Formula; Case; Functional; Remark; BE(Al 2p3/2) relative to E_vac of the surface prior to adsorption (single-line experimental calibration) [eV]
bare AlN (10-10) substrate; "surface Al atom (bonded to 3 N, and to N of the adsorbate; 0.1 Å above the adsorbate-free surface's top heavy atom; Al-N 1.81 to 1.93 Å, Al-adsorbate N 1.93 Å) beside reacted Sn(NMe2)4 (split into C4H12N2Sn (on Al and N), C2H6N (on Al and N) and C2H6N (on Al)), adsorbed at an areal density of 0.59/nm²"; r2SCAN ΔSCF on r2SCAN+rVV10 geometries; "its lab check passed, but had no case like this; its calibration, in a metal, may not carry over; other products may be lower"; 77.26